Calculated properties

formula; case; theory; remark; ΔE_rxn per molecule (vs uncoated surface + gas, negative if favourable) [eV]; work function of the surface without the monolayer [eV]
(100) face of bare copper; ordered monolayer of the phosphonic acid C4H11O3P (R-PO(OH)2 → RPO3* + H2, R = butyl), molecular coverage 5.26 nm⁻², 2 per periodic cell; BEEF-vdW on rev-vdW-DF2 geometries; not checked against measurements; 0.12; 4.74